First-principles data

* amorphous InGaZnO4 of low density (5.53 g/cm³), Ga atom (bonded to 4 O; 3.71 Å from the defect) at an O vacancy holding one H (charge +1; as H on metal; the missing O was bonded to 1 Ga and 2 Zn; nearest metals Ga at 1.7 Å, Zn at 1.8 Å, Zn at 2.4 Å, Zn at 3.3 Å and Zn at 3.4 Å): LAK on r2SCAN geometries (remark: such values missed their lab check; a learned potential made the glass) C_Q(⁷¹Ga) 24.7 MHz
* amorphous oxide with a metal composition of In:Ga:Zn = 2:1:3, O atom (bonded to 1 In, 1 Ga and 1 Zn; 2.83 Å from the defect) at an O vacancy (charge +2; the missing O was bonded to 2 In, 1 Ga and 1 Zn; nearest metals In at 2.4 Å, In at 2.5 Å, Zn at 2.6 Å, Ga at 2.8 Å and Zn at 2.9 Å): DFT-r2SCAN (remark: not checked against measurements; a learned potential made the glass; without the cell's charged background, about 0.2 eV higher per unit of positive charge; with the core hole its sign may differ) initial-state O 1s core-level shift (CLS) from the mean O binding energy in the defect-free film 0.15 eV, initial-state ΔBE(O 1s) vs. the same atom without the defect 0.25 eV
* the gas-phase reaction AsH3 → AsH2 + H: ωB97M(2)//PBE0-D3(BJ) bond-breaking enthalpy at 298 K 311.4 kJ mol⁻¹
* pseudomorphic Ta on bare TiN(100), 1 monolayer: r2SCAN+rVV10 surface work function 4.84 eV, shortest distance between the first layer and substrate N atoms 2.06 Å, Bader charge per atom in the first layer 0.22 e, magnitude of the Hirshfeld spin population N↑ − N↓ per atom in the top layer 0.00 Bohr magnetons, surface-layer d-band centre with respect to the Fermi level 0.93 eV
* the gas-phase dissociative ionization e⁻ + WOCl4(C2H4) → WCl4(C2H4)⁺ + O + 2 e⁻: PBE0-D3(BJ)//ωB97X-D3(BJ) (remark: not checked against measurements) reaction threshold energy from thermochemistry at 0 K 13.55 eV
* gaseous WO2I, name: iododioxotungsten: ωB97M-V without VV10//ωB97X-D3(BJ) total dipole moment 2.84 D
* (101)-oriented tetragonal Al3V surface (space group I4/mmm), outer planes as cut: Al/V/Al/Al at depths of 0.0/0.9/1.7/2.6 Å, axes: 3.8 × 3.8 × 8.3 Å: r2SCAN+rVV10//rev-vdW-DF2 (remark: not checked against measurements) surface energy γ (at mid-range chemical potentials) 2.44 J m⁻²
* Si-I, Ga_Si–Vac_Si complex, net spin 1 μB at charge 0 and 2 μB at charge -1: DD-r2SCAN + one-dimensional multiphonon theory with HSE06 coupling (remark: the spin is unsure; from an extrapolated curve; such values missed their lab check badly, and real capture can be far faster) direct MPE electron capture cross section at 300 K (initial charge 0) 1.8e-17 cm²
* short-circuited Mo(110)/Hf0.5Zr0.5O2(001)/Mo(110) capacitor with a polar Pca2_1 film, 8 cation planes thick, ordered alloy, bcc Mo strained to fit the film, abrupt single-domain model, polarization counted from cubic fluorite, with Nb in place of all the outermost cations and 1/2 O added for each outermost cation at its top interface, polarized away from the top interface: LDA on r2SCAN+rVV10 geometries (remark: the same calculation in HSE06 missed its lab check) Φ_n (P pointing away from the interface) 1.76 eV, φ_Bn at the interface where P points from the film into the electrode 1.16 eV, hole injection barrier at the electrode from which the polarization points away 2.23 eV, p-type SBH (polarization into the interface) 2.83 eV
* hydroxylated In2O3 (bixbyite) (111), 3.4 bridging OH/nm^2, reaction O-H* + ZnMe2 → O-ZnMe* + CH4 (first ligand exchange), 1.78 nm² cell: RPBE//r2SCAN+rVV10 (remark: r2SCAN+rVV10 missed its lab check on barriers) activation energy referenced to an intermediate 0.83 eV, E_TS − E(separated reactants) 0.92 eV, barrier for the back reaction of the adsorbed products 0.92 eV, overall activation energy, largest rise from any state to a later one, with desorption included 0.93 eV
* corundum (Al2O3), Vac_Al, charge +1, spin 1, about C1 symmetry, nucleus: O with 3 Al at 1.87 to 1.93 Å, with the most spin, mean of 2 alike: PBEsol on HSE06 geometries (remark: the state is in doubt) isotropic hyperfine parameter a for ¹⁷O -13.4 MHz, oxygen-17 anisotropic hyperfine constant b, defined by A∥ = a + 2b -45.3 MHz, nuclear quadrupole coupling constant of ¹⁷O -8.64 MHz, spin-up minus spin-down electron count in the atom's Voronoi cell 0.585 electrons
* methyl-terminated OSG (SiCOH) with Me/Si ≈ 0.67 (Si27C18O45H54 cell), reaction Si-O + CH3OH → Si-OCH3 + H-O of one molecule with one Si-O bond, at one 1.63 Å bond picked for a low transition state, with the attacked Si bonded to 4 O, and the leaving O to 2 Si at an angle of 134° to the bond: r2SCAN on r2SCAN+rVV10 geometries (remark: not checked against measurements; the glass is a bond-switching model) energy of the unreacted molecule adjacent to the bond vs. the isolated molecule and guest-free glass -0.22 eV
* a single Cu adatom at a B step (with a triangular microfacet), with W in every second site of its edge, of Cu(111): DFT-PBEsol (remark: the adatom is partly embedded, or the surface buckles under it; the added element's arrangement is assumed) distance to the nearest Cu atom at the step's foot 2.33 Å, QTAIM charge at the foot of the step -0.11 e, magnitude of the Hirshfeld spin moment at the step's foot 0.05 Bohr magnetons
* tetragonal KNbO3(001) thin film (space group P4mm) with aluminum (001) top and bottom electrodes shorted together, 17 cation planes thick, ending in NbO2, fcc Al strained to fit the film, abrupt single-domain model, planes counted from the interface that the polarization points away from: r2SCAN+rVV10 (remark: not checked against measurements) layer-projected DOS at the Fermi energy, cation layer 13 0.27 per eV per cation, layer-projected DOS at the Fermi energy, cation layer 14 0.0038 per eV per cation, layer-projected DOS at the Fermi energy, cation layer 15 0.23 per eV per cation, layer-projected DOS at the Fermi energy, cation layer 16 0.0075 per eV per cation, layer-projected DOS at the Fermi energy, cation layer 17 0.59 per eV per cation
* gaseous H3PO4, name: phosphoric acid: ωB97M-V//ωB97X-D3(BJ) (remark: the ion is at best metastable) H 1s character of the excess-electron orbital in the relaxed anion 31 %, O 2p character of the excess-electron orbital in the relaxed anion 7 %, O 2s character of the excess-electron orbital in the relaxed anion 5 %, portion of the geometry-optimised anion's extra-electron orbital falling outside the shells occupied in the free atoms 55 %, r.m.s. radius of the attached electron's orbital in the geometry-optimised anion 2.8 Å
* amorphous In-Zn oxide (In:Zn = 2:1), Zn atom (neighbours O at 2.04, 2.04, 2.06, 2.25 and 2.30 Å; nearest metal In at 3.01 Å; 2.76 Å from the defect) at interstitial H (charge +1; as a hydroxyl; nearest metals Zn at 2.4 Å, In at 2.7 Å, In at 2.7 Å, Zn at 2.8 Å and In at 2.9 Å): HSE06 on r2SCAN geometries (remark: such values missed their lab check; a learned potential made the glass; includes a lasting rearrangement of the glass; the sign means little, as η is near 1) ⁶⁷Zn C_Q 20.3 MHz, asymmetry parameter η of the electric field gradient tensor 0.98
* gas-phase dissociative ionization e⁻ + TaCl4(SMe) → TaCl3(SMe) + Cl⁺ + 2 e⁻: B2GP-PLYP-D3(BJ)//ωB97X-D3(BJ) (remark: not checked against measurements) reaction threshold energy from thermochemistry at 0 K 16.63 eV
* diamond-cubic Ge (space group Fd-3m), Ru_Ge, in its lowest form at each charge: DFT-HSE06 change in charged-state formation energy at E_F = VBM, q = -1, hydrostatic ΔV/V = -1.5% -22 meV, strain-induced change in formation energy of the defect in charge state -1 with the Fermi level at the valence band maximum, most favourable orientation, (001) biaxial strain of -2% -237 meV
* the reaction Al(C2H5)2(Cp)* → Al(C2H5)(Cp)* + C2H5* on Al-terminated Al3Ti(110): harmonic transition-state theory on rev-vdW-DF2 (remark: this method missed its lab check on barriers; the barrier may be far too high, as the path may not begin at the reactant's lowest pose; the saddle is mainly another motion than the bond's breaking) log₁₀ of the forward rate constant k_f (s⁻¹) at 200 °C 6.8, log₁₀ of the forward rate constant k_f (s⁻¹) at 300 °C 8.0, log₁₀ of the forward rate constant k_f (s⁻¹) at 400 °C 8.8, log10 k_b (s⁻¹ per site, unit coverages) at 300 °C 4.2, log10 of the probability of reaction per surface impingement from the gas at 300 °C -1.3
* aqueous conversion of [TiOCl2(H2O)3] (distorted octahedral, singlet) to [TiOCl2(H2O)2] (square pyramidal, singlet), balanced by liquid water: ωB97M-V/SMD//B3LYP-D4 with no outer waters (remark: not checked against measurements; a structure keeps a stray imaginary mode) ΔG° at 25 °C 5.2 kJ mol⁻¹
* amorphous oxide with a metal composition of In:Ga:Zn = 1:3:2, O atom (bonded to 1 In, 1 Ga and 1 Zn at 1.81 to 2.11 Å), defect-free, quenched sample 2: HSE06 on r2SCAN geometries (remark: such values missed their lab check; a learned potential made the glass) C_Q(¹⁷O) 3.01 MHz
* hydroxylated β-Ga2O3(010) (starting terminal/bridging OH = 5.8/5.8 nm⁻²) with Br substituting for OH at a coverage of 11.6 Br nm⁻², 1.37 nm² cell: r2SCAN+rVV10 (remark: a rebuilt layer, which a real surface needn't reach) mean Bader charge of lifted surface Ga bonded to 4 Br from the added atoms, before modification 1.95 e, final mean Bader charge on lifted surface Ga with 4 bonds to added Br 1.40 e
* 4H-SiC, N_C–Vac_Si complex, 4H polytype, charge -1, spin 1, on the hexagonal site of C and the quasi-cubic site of Si, about Cs symmetry, nucleus: C with 3 Si at 1.82 to 1.84 Å, with the most spin, mean of 2 alike: DD-PBE0 on HSE06 geometries carbon-13 contact hyperfine coupling 54.7 MHz, axial component b of the carbon-13 hyperfine tensor (A∥ = a + 2b) 23.4 MHz, spin-up minus spin-down electron count in the atom's Voronoi cell 0.536 electrons
* tellurium atom replacing sulfur in a free-standing 2H-WS2 monolayer: DFT-HSE06 (remark: a lower bound, as the guest's own compounds aren't counted; not checked against measurements) defect formation energy in the neutral charge state, W-rich limit, elemental solid Te reference -0.09 eV, defect formation energy in the neutral charge state, S-rich limit, elemental solid Te reference 1.28 eV